fourth intermediate in the aqueous cleavage of the Ti-N bond of Ti(NH2)3-NHTi(NH2)3 (a cluster model of a nitrogen-rich nitride of Ti) by HO2⁻ (keeping its O-O bond), 3 further explicit waters, etchant at 1 mol/L, a path on which the metal first binds the new group; at this point: with the bond whole and a new group other than water on the metal
functional: B3LYP-D4/C-PCM
Ti-N distance (bond to the leaving group): 2.205 Å

first transition state in the aqueous cleavage of the Ti-N bond of Ti(OH)3-NHTi(OH)3 (a cluster model of the oxidised surface of a nitride of Ti) by oxalic acid, 3 further explicit waters, etchant at 1 mol/L, a path on which the metal first binds the new group; at this point: Ti-O forms
functional: B3LYP-D4/C-PCM
Ti-N distance (bond to the leaving group): 2.138 Å
magnitude of the imaginary frequency: 91 cm-1
Ti-O distance (forming bond): 2.894 Å
angle between the forming bond and the bond to the leaving group: 84 degrees